First-principles data

Within PBEsol, TaNbP2 (space group Pc, #7) (-3% biaxial strain in the (001) plane) is found to have a longest P–neighbour distance in the first coordination sphere of 2.500 Å and a lattice strain Δd/d0 of the (001) planes of 2.990 %.